Computed values

We ran rev-vdW-DF2 on H2O(ads) on clean Pt(111) (coverage 0.94 × 10¹⁴ cm⁻², molecular state) and found that its closest bonding distance of adsorbate O to surface Pt is 2.38 angstrom.